Calculated properties

At the HISS level, TiRh5 [Cmmm] shows a minimum optical phonon frequency ω_min at the Γ point (imaginary modes negative) of 136.1 1/cm.

At the r²SCAN level, YAu2Ga3 [P6/mmm, hexagonal] shows an E_f of -0.47 eV/atom.

At the HSE06 level, Y6ZnAg [I4/mmm, tetragonal] shows a volume of 29.1 Å^3/atom.

According to HSE06, LaHgS2 [Pmma] has an E_f of -1.14 eV/atom.